Crystal & Space group & Functional & Result \\
\hline
Rh$_2$MoGa & P4/mmm, no. 123 & r²SCAN & resistivity times mean free path along worst axis 13.1 ×10⁻¹⁶ Ω m² \\
Ba$_3$Au$_3$In$_8$ & C2/m, no. 12 & r²SCAN & electrons per atom (filled shells, Ba 5p) 5.9; band centre from the Fermi level (filled shells, Ba 5p) -13.85 eV; electrons per atom (filled shells, Au 5d) 9.6; band centre from the Fermi level (filled shells, Au 5d) -4.66 eV; electrons per atom (filled shells, In 5s) 1.3; band centre from the Fermi level (filled shells, In 5s) -5.34 eV \\
MoNi$_{14}$Rh & Amm2, no. 38 & r²SCAN & energy of formation 0.04 eV/atom \\
CaYZnIn & P4mm, no. 99 & r²SCAN & mean spins with what they induce (Y) 0.20 μB \\